First-principles data

Compound & Symmetry & System & Functional & Remark & Result \\
\hline
ordered In$_{0.875}$Al$_{0.125}$Sb & #216 & Na interstitial defect (Na$_{\mathrm{i}}$) & the study of a defect (r2SCAN+rVV10, against HSE06's band edges) & - & defect formation energy (DFE) with E$_F$ at the center of the band gap, under defect-favoring growth conditions 0.27 eV; interstitial E$_f$ at E$_F$ = E$_g$/2 (elemental chemical potential) -0.49 eV \\
Cl1 Dy1 S1 & #14 & - & G0W0@r2SCAN, before the exciton & 4f levels left out & calculated QP gap E$_g$ (G₀W₀, no e–h interaction) 4.42 eV \\
strontium calcium magnesium phosphide SrCaMgP$_2$ & #36 & - & DFT (r2SCAN) & - & shear modulus G 33 GPa; modulus of elasticity in tension 82 GPa \\
trigonal Te & P3121 & interstitial C & r2SCAN+rVV10, against HSE06's band edges & - & donor ionization energy ΔE$_D$ from the conduction band edge 0.49 eV; acceptor level position above E$_v$ 0.28 eV; depth ΔE of the deepest defect level from the closer of E$_c$ and E$_v$ 0.28 eV \\